First-principles data

Q: What does HISS give for HgSn4SeTe4 (space group I4mm)?
A: The DOS near EF (about ±0.2 eV) is 0.199 states/eV per atom.